Calculated properties

[CCSD(T)//ωB97X-D3(BJ)] gas-phase dissociative ionization e⁻ + SnCl2(OMe2) → SnCl2 + Me2O⁺ + 2 e⁻ (remark: not checked against measurements): thermochemical onset at 0 K = 10.70 eV
[LAK on r²SCAN geometries] amorphous InGaZnO_x (In/Ga/Zn molar ratio 1/2/1), Ga atom (neighbours O at 1.92, 1.93, 1.98 and 2.06 Å; H at 1.66 Å; nearest metal Zn at 2.88 Å; 1.66 Å from the defect) at an O vacancy holding one H (charge +1; as H on metal; the missing O was bonded to 1 In, 1 Ga and 1 Zn; nearest metals Zn at 2.0 Å, Ga at 2.0 Å, In at 2.9 Å, Ga at 3.1 Å and Ga at 3.2 Å) (remark: such values missed their lab check; a learned potential made the glass): C_Q (e²qQ/h) of ⁷¹Ga = -10.1 MHz, η (EFG) = 0.41
[PBEsol on HSE06 geometries] anatase (TiO₂), Ni-for-Ti substitution, charge +1, spin 1/2, about Cs symmetry, nucleus: Ti with 6 O at 1.93 to 1.98 Å, 5.55 Å from the atom with the most spin (remark: a lower, rearranged state exists): spin-up minus spin-down electron count in the atom's Voronoi cell = -0.003 electrons
[PBEsol] Ti replacing Ni at a (011) twin boundary in NiSi (MnP-type), with 1.51 solute atoms per square nanometre (remark: not checked against measurements): segregation energy relative to the equivalent site in bulk NiSi (negative if bound), most stable site = -0.33 eV